r²SCAN gives VNi₁₂Cu₃ (space group P4/mmm, #123) a net spin moment of 0.31 Bohr magnetons per atom.

r²SCAN predicts that Mg₃Ni₂Ag (space group P4/mmm, #123) has a net spin moment of 0.00 Bohr magnetons per atom.

r²SCAN+rVV10 predicts that Rb₃Y₃NpS₈ (space group R3̄m, #166) has a net spin moment of 0.00 Bohr magnetons per atom.

r²SCAN predicts that MoFe₄Ir (space group F4̄3m, #216) has a net spin moment of 1.50 Bohr magnetons per atom.